DFT results

Compound  System  Theory  Remark  E_vac − E_CBM(bulk) at the surface with the higher vacuum level [eV]  Eea relative to the bulk conduction-band edge (face with the lower vacuum energy) [eV]
slab model of the monoclinic HfO₂ (100) surface (P21/c, free-standing, 7 cation layers)  bare  one-shot HSE06 on r²SCAN+rVV10 orbitals and geometries  not checked against measurements; the k-mesh can miss a band edge  2.91  2.67